rev-vdW-DF2 predicts that subsurface boron occupying an interstitial position in Rh(110) (1.6 B atoms/nm², most stable site 2.15 to 4.3 Å deep) has a vibrational frequency of B in the fixed host (lowest of three modes) of 635 cm⁻¹, a vibrational frequency of B in the fixed host (middle of three modes) of 638 cm⁻¹ and a vibrational frequency of B in the fixed host (highest of three modes) of 638 cm⁻¹.
rev-vdW-DF2 predicts that interstitial B in the subsurface of Si/Ti-terminated TiSi(210) (axes b < c < a, 1.0 B atoms/nm², most stable site up to 2.15 Å deep) (remark: run without spin, though it may be magnetic; a host atom moved far off its site) has a vibrational frequency of B in the fixed host (lowest of three modes) of 312 cm⁻¹, a vibrational frequency of B in the fixed host (middle of three modes) of 425 cm⁻¹ and a vibrational frequency of B in the fixed host (highest of three modes) of 627 cm⁻¹.
r²SCAN predicts that an added boron atom in amorphous TiSi (in one cell, at the most stable site, with nearby atoms Si 2.11, Si 2.15, Si 2.19, Ti 2.30, Ti 2.32, Si 2.37, Ti 2.39, Ti 2.47, Ti 2.77 Å away) (remark: a learned potential made the glass) has a vibrational frequency of B in the fixed host (lowest of three modes) of 376 cm⁻¹, a vibrational frequency of B in the fixed host (middle of three modes) of 463 cm⁻¹ and a vibrational frequency of B in the fixed host (highest of three modes) of 605 cm⁻¹.